crystal & system & functional & remark & result \\
\hline
tetragonal (P42/nmc) ZrO$_{2}$:Zn with Zn at a cation-site fraction of 3.12% and compensating V_O at an O-site fraction of 1.56% & -2% biaxial strain relative to the polar phase's (111) plane, lowest-energy orientation for this phase, one Zr$_{31}$ZnO$_{63}$ SQS cell & r2SCAN+rVV10 & - & volume per cation site 33.34 Å³; mean in-plane stress (positive if tensile) -2.7 GPa \\
wurtzite AlN with a La cation site fraction of 8.33% and every dopant column along c fully occupied & Al$_{44}$La$_{4}$N$_{48}$ cell relaxed to zero stress, spatially uniform P reversal passing through the layered hexagonal configuration & r2SCAN+rVV10 & - & volume per cation site (at the transition state) 21.25 Å³; c/a ratio (at the transition state) 1.262; calculated band gap (at the transition state) 2.5 eV \\
polar Pca2₁ phase of Hf$_{0.5}$Zr$_{0.5}$O$_{2}$ with 6.25 cat.% Y and compensating vacancies on 1.56% of O sites & (001) epitaxial film, biaxial strain of -3%, alloy modelled by one Hf$_{15}$Zr$_{15}$Y$_{2}$O$_{63}$ SQS, spatially uniform switching by oxygen transit through the metal planes, via Pbcm & r2SCAN+rVV10 & - & volume per cation site (at the transition state) 32.44 Å³; calculated band gap (at the transition state) 3.7 eV \\
gallium-doped wurtzite AlN (33.3% of cation sites) & zero pressure, one Al$_{32}$Ga$_{16}$N$_{48}$ SQS & r2SCAN+rVV10 & - & volume per cation site 21.37 Å³; c/a ratio 1.615; mean internal parameter u 0.3794 \\
layered hexagonal (held flat) GaN with Gd on 8.33% of the cation sites & clamped to the wurtzite phase's (0001) plane at 0% biaxial strain, one quasi-random Ga44Gd4N48 cell & r2SCAN+rVV10 & - & volume per cation site 23.35 Å³; c/a ratio 1.593; mean in-plane stress (positive if tensile) -15.8 GPa \\
zb-Ga$_{0.75}$Sc$_{0.25}$N:In with In on 2.08% of cation sites & zero pressure, one Ga$_{35}$Sc$_{12}$InN$_{48}$ SQS & r2SCAN+rVV10 & - & volume per cation site 24.23 Å³ \\
layered hexagonal (held flat) Al0.67Sc0.33N with In on 12.5% of the cation sites & stress-free, one quasi-random Al26Sc16In6N48 cell & r2SCAN+rVV10 & - & volume per cation site 23.00 Å³; c/a ratio 1.258 \\
HfO$_{2}$ + 3.12 at.% Mg (cation basis), orthorhombic Pbca, antipolar, with 1.56% of O sites empty to balance the dopant charge & zero pressure, one Hf$_{31}$MgO$_{63}$ SQS & r2SCAN+rVV10 & - & volume per cation site 32.89 Å³ \\
layered hexagonal (held flat) Al0.67Sc0.33N with La on 8.33% of the cation sites & clamped to the wurtzite phase's (0001) plane at 0% biaxial strain, one quasi-random Al28Sc16La4N48 cell & r2SCAN+rVV10 & - & volume per cation site 22.53 Å³; c/a ratio 1.410; mean in-plane stress (positive if tensile) -22.2 GPa \\
HfO$_{2}$ in the antipolar Pbca structure with a cation-site Si doping level of 18.8% & zero pressure, one Hf$_{26}$Si$_{6}$O$_{64}$ SQS & r2SCAN+rVV10 & - & volume per cation site 32.04 Å³ \\
layered hexagonal (held flat) GaN with Lu on 8.33% of the cation sites & clamped to the wurtzite phase's (0001) plane at +1% biaxial strain, one quasi-random Ga44Lu4N48 cell & r2SCAN+rVV10 & - & volume per cation site 22.70 Å³; c/a ratio 1.522; mean in-plane stress (positive if tensile) -13.2 GPa \\
polar orthorhombic ZrO$_{2}$ (space group 29) with a cation-site Ge fraction of 6.25% & (001) growth plane, -2% biaxial strain, disorder represented by a single quasi-random Zr$_{30}$Ge$_{2}$O$_{64}$ supercell & r2SCAN+rVV10 & - & volume per cation site 32.91 Å³; mean polar displacement of the anions from their fluorite sites 0.260 Å; mean in-plane stress (positive if tensile) -8.8 GPa \\
wurtzite AlN with Mg on 16.7% of the cation sites and V on 8.33% of the cation sites & stress-free, one quasi-random Al36Mg8V4N48 cell, lowest unconstrained path found for polarization reversal in 48 formula units & r2SCAN+rVV10 & - & volume per cation site (at the transition state) 21.88 Å³; c/a ratio (at the transition state) 1.585; calculated band gap (at the transition state) 1.1 eV \\
polar orthorhombic (Pca21) Hf0.5Zr0.5O2 with Ga on 6.25% of the cation sites and compensating vacancies on 1.56% of the O sites & (111) film at -1% biaxial strain, one quasi-random Hf15Zr15Ga2O63 cell, uniform polarization reversal with the polar and spacer layers swapping roles & r2SCAN+rVV10 & - & volume per cation site (at the transition state) 33.45 Å³; calculated band gap (at the transition state) 4.1 eV \\
polar orthorhombic ZrO$_{2}$ (space group 29) with a cation-site Ti fraction of 12.5% & zero stress, single Zr$_{28}$Ti$_{4}$O$_{64}$ SQS, lowest-energy unconstrained switching path found, 32 f.u. reversed & r2SCAN+rVV10 & - & volume per cation site (at the transition state) 33.77 Å³; calculated band gap (at the transition state) 3.7 eV \\
charge-compensated Gd/Ge co-doped polar orthorhombic Hf$_{0.5}$Zr$_{0.5}$O$_{2}$ (Pca2_1) with Gd on 6.25% and Ge on 3.12% of cation sites and vacancies on 1.56% of O sites & zero pressure, one Zr$_{15}$Hf$_{14}$Gd$_{2}$GeO$_{63}$ SQS & r2SCAN+rVV10 & - & volume per cation site 33.91 Å³; mean polar displacement of the anions from their fluorite sites 0.249 Å \\
Hf$_{0.5}$Zr$_{0.5}$O$_{2}$ + 18.8 at.% Fe (cation basis), orthorhombic Pbca, antipolar, with 4.69% of O sites empty to balance the dopant charge & zero pressure, one Hf$_{13}$Zr$_{13}$Fe$_{6}$O$_{61}$ SQS & r2SCAN+rVV10 & - & volume per cation site 32.78 Å³; net spin moment of the cell (from a start with parallel spins) 30 μB \\
yttrium-doped wurtzite Al$_{0.67}$Sc$_{0.33}$N (8.33% of cation sites) & (0001)-oriented film at +2% epitaxial strain, biaxial, one Al$_{28}$Sc$_{16}$Y$_{4}$N$_{48}$ special quasirandom structure, uniform switching through the hexagonal layered (h-BN-type) phase & r2SCAN+rVV10 & - & volume per cation site (at the transition state) 22.34 Å³; c/a ratio (at the transition state) 1.321; calculated band gap (at the transition state) 1.5 eV \\
scandium-doped wurtzite AlN (27.1% of cation sites) & (0001) growth plane, -1% biaxial strain, disorder represented by a single quasi-random Al$_{35}$Sc$_{13}$N$_{48}$ supercell & r2SCAN+rVV10 & - & volume per cation site 22.38 Å³; c/a ratio 1.583; mean internal parameter u 0.3865; mean in-plane stress (positive if tensile) -3.5 GPa \\
rock-salt Al$_{0.75}$Sc$_{0.25}$N with 18.8% Ge substitution and 6.25% compensating cation vacancies (both per cation site) & zero pressure, one Al$_{24}$Sc$_{12}$Ge$_{9}$N$_{48}$ SQS & r2SCAN+rVV10 & - & volume per cation site 18.58 Å³ \\
wurtzite GaN with Sc on 16.7% of the cation sites, with the dopants filling adjacent basal planes in turn & stress-free, Ga40Sc8N48 cell, uniform polarization reversal through the layered hexagonal structure & r2SCAN+rVV10 & - & volume per cation site (at the transition state) 22.71 Å³; c/a ratio (at the transition state) 1.342; calculated band gap (at the transition state) 1.7 eV \\
wurtzite GaN with B on 2.08% of the cation sites & stress-free, one quasi-random Ga47BN48 cell & r2SCAN+rVV10 & - & volume per cation site 22.34 Å³; c/a ratio 1.629; mean internal parameter u 0.3767 \\
Mg-Sn co-doped h-BN-like AlN (12.5% Mg, 12.5% Sn of cation sites), constrained to be planar & zero pressure, one Al$_{36}$Mg$_{6}$Sn$_{6}$N$_{48}$ SQS & r2SCAN+rVV10 & - & volume per cation site 21.05 Å³; c/a ratio 1.274 \\
polar orthorhombic (Pca21) HfO2 with Si on 9.38% of the cation sites & stress-free, one quasi-random Hf29Si3O64 cell & r2SCAN+rVV10 & the polar phase is strongly distorted & volume per cation site 32.88 Å³; mean polar displacement of the anions from their fluorite sites 0.172 Å \\
polar orthorhombic (Pca21) ZrO2 with Sc on 6.25% of the cation sites and compensating vacancies on 1.56% of the O sites & (001) film at +2% biaxial strain, one quasi-random Zr30Sc2O63 cell, lowest unconstrained path found for polarization reversal in 32 formula units & r2SCAN+rVV10 & - & volume per cation site (at the transition state) 35.03 Å³; calculated band gap (at the transition state) 4.0 eV \\
charge-compensated Y/Ce co-doped polar orthorhombic ZrO$_{2}$ (Pca2_1) with Y on 6.25% and Ce on 3.12% of cation sites and vacancies on 1.56% of O sites & zero pressure, one Zr$_{29}$Y$_{2}$CeO$_{63}$ SQS & r2SCAN+rVV10 & - & volume per cation site 34.44 Å³; mean polar displacement of the anions from their fluorite sites 0.259 Å \\
polar orthorhombic HfO$_{2}$ (space group 29) with a cation-site Ti fraction of 6.25% & -1% biaxial strain relative to the polar phase's (001) plane, lowest-energy orientation for this phase, one Hf$_{30}$Ti$_{2}$O$_{64}$ SQS cell & r2SCAN+rVV10 & - & volume per cation site 32.37 Å³; mean in-plane stress (positive if tensile) -5.0 GPa \\
polar orthorhombic (Pca21) HfO$_{2}$ with La on 6.25% of the cation sites and Nb on 6.25% of the cation sites & unstressed, a single quasi-random Hf$_{28}$La$_{2}$Nb$_{2}$O$_{64}$ supercell, uniform P reversal in which polar and spacer layers trade places & r2SCAN+rVV10 & another path to the same state is lower & volume per cation site (at the transition state) 35.81 Å³; calculated band gap (at the transition state) 3.9 eV \\
wz-AlN:Li,V with 4.17% Li and 4.17% V as percentages of all cation sites & zero stress, single Al$_{44}$Li$_{2}$V$_{2}$N$_{48}$ SQS, homogeneous polarization switching via the nonpolar h-BN-like phase & r2SCAN+rVV10 & - & volume per cation site (at the transition state) 19.70 Å³; c/a ratio (at the transition state) 1.309; calculated band gap (at the transition state) 0.6 eV \\
polar Pca2₁ phase of ZrO$_{2}$ with 3.12 cat.% Mg and compensating vacancies on 1.56% of O sites & (001) epitaxial film, biaxial strain of -2%, alloy modelled by one Zr$_{31}$MgO$_{63}$ SQS, spatially uniform switching by oxygen transit through the metal planes, via Pbcm & r2SCAN+rVV10 & - & volume per cation site (at the transition state) 32.66 Å³; calculated band gap (at the transition state) 3.9 eV \\
layered hexagonal (held flat) AlN with Mg on 16.7% of the cation sites and Ta on 8.33% of the cation sites & clamped to the wurtzite phase's (0001) plane at -3% biaxial strain, one quasi-random Al36Mg8Ta4N48 cell & r2SCAN+rVV10 & - & volume per cation site 19.12 Å³; c/a ratio 1.505; mean in-plane stress (positive if tensile) -51.3 GPa \\
Si-doped non-polar orthorhombic HfO$_{2}$ (Pbcn), Si on 3.12% of cation sites, 1.56% of O sites vacant and uncompensated & zero pressure, one Hf$_{31}$SiO$_{63}$ SQS & r2SCAN+rVV10 & - & volume per cation site 36.05 Å³ \\